DFT results

Q: What does BEEF-vdW on rescaled rev-vdW-DF2 geometries give for Si-terminated C49-TiSi<sub>2</sub>(021) slab with O in a subsurface interstitial position (axes a < c < b, the most weakly bound atom of an adsorbed layer of 4.9 O atoms/nm² (4 per cell), with the others left on the surface, most stable site up to 2.37 Å deep) (remark: the same calculation in rev-vdW-DF2 missed its lab check on pure metals; the real surface would probably be partly covered by its own adatoms)?
A: The E<sub>rel</sub> with respect to O_ads is 2.01 eV.

Task: estimate the r2SCAN+rVV10 on rescaled rev-vdW-DF2 geometries result for a subsurface O interstitial in Ti<sub>5</sub>Si<sub>3</sub>(0001) (Si/Ti termination) (O adlayer at 10.4 at./nm² (5 at./cell), most weakly held atom buried at its energetically preferred site no more than 2.15 Å down, rest of the layer still on the surface) (remark: the same calculation in rev-vdW-DF2 missed its lab check on pure metals; the slab may have a lower magnetic state; reference state: metastable, as a structure with one of the layer's atoms under the surface lies lower).
Answer: E<sub>rel</sub> with respect to O_ads -1.85 eV

Q: What does rev-vdW-DF2 give for W(110) with subsurface interstitial O (10.5 O/nm² adlayer (6 per cell), weakest-bound atom placed in its most stable position 2.15 to 4.3 Å beneath the surface, all others adsorbed) (remark: this method missed its lab check on pure metals)?
A: The E<sub>rel</sub> with respect to O_ads is 4.50 eV.

Task: estimate the rev-vdW-DF2 result for subsurface interstitial O under the Co/Si-terminated CoSi(100) surface (the most weakly bound atom of an adsorbed layer of 5.1 O atoms/nm² (4 per cell), with the others left on the surface, most stable site up to 2.15 Å deep) (remark: this method missed its lab check on pure metals).
Answer: E<sub>rel</sub> with respect to O_ads 1.49 eV